First-principles data

At the r2SCAN+D4 level, the (100) surface of CaMgH4 (P21/m) (11.5 Å film) shows an electron affinity χ of 3.0 eV.

According to DFT-LDA, the (100) surface of Mg2SnSiN4 (I-4) (11.8 Å film) (remark: doubtful: it includes the strain energy of another functional's geometry) has a γ_surf of 3.1 J m-2.

According to DFT (PBEsol), the CoCu (112̄0) surface (P6̄m2, #187) (7.4 Å thin film) has a vacuum work function of 4.5 eV.

According to rev-vdW-DF2, a nanosheet of Mn₂SeTe (P4mm, #99) (3L) has a near-Fermi-level density of states (DOS, window half-width ≈ 0.2 eV) of 0.664 states/eV per atom, a spin polarization ratio near the Fermi energy of 45.20 % and a largest local spin magnetic moment μ_spin of 1.573 Bohr magnetons.

At the DFT (PBEsol) level, LuNi₂Si₂ (I4/mmm, #139) (ε_biaxial = -1%, strain plane (001)) shows a unit-cell parameter a of 3.831 Å and a lattice parameter c of 9.515 Å.

At the r2SCAN meta-GGA level, neutral Ge on the Si site (site 4 of 8) in Ge₃Si₄ (P1, #1) (cell size N_atoms = 28) shows an average nearest-neighbor outward relaxation at the defect site of 0.037 Å and a displacement d_max of the most displaced host atom of 0.039 Å.

According to DFT (PBEsol), the (010) surface of LiC (Immm) (9.6 Å film) has an electron affinity χ of 3.4 eV.

At the r2SCAN meta-GGA level, HgZn₃TeSe₃ (Cm, #8) shows a D_calc of 6.133 g/cm³, a mean nearest-neighbor separation of 2.512 Å, a unit-cell parameter a of 15.42 Å, a b lattice parameter of 4.163 Å, a lattice parameter c of 7.232 Å and a lattice parameter β (conventional cell) of 117.4 degrees.

According to DFT (PBEsol), a neutral Sr vacancy (6-fold site) in alpha-Sr3P2O8 (R-3m) (52-atom cell) has a calculated largest energy gap near the Fermi level of 5.555 eV and a calculated HOMO-LUMO energy gap ΔEHL of 0.032 eV.

At the optB86b-vdW level, Sn₉Pb₃O₁₆ (C222, #21) (remark: doubtful: it includes the strain energy of another functional's geometry) shows an E_mix (ref. Pb₃O₄ and Sn₃O₄, both P42/mbc) of 163.4 meV/atom.

At the DFT (PBEsol) level, the α-SnS (010) surface (Pnma, #62) (8.1 Å thin film) shows a γ_surf of 0.4 J m-2.

At the DFT (PBEsol) level, a neutral Os-site vacancy in antifluorite K₂OsBr₆ (cell size N_atoms = 36) shows an average nearest-neighbor outward relaxation at the defect site of 0.213 Å and a displacement d_max of the most displaced host atom of 0.427 Å.